HSE predicts that TaTi$_{2}$W$_{3}$ (P4/mmm, tetragonal) has a lowest optical-branch frequency at the BZ center (negative for an imaginary mode) of 58.78 cm⁻¹.
r²SCAN gives wolframite-type ScTaO$_{4}$ (P2/c, monoclinic) (under biaxial strain of +1.5% in the (010) plane) a theoretical minimum direct band gap of 4.478 eV.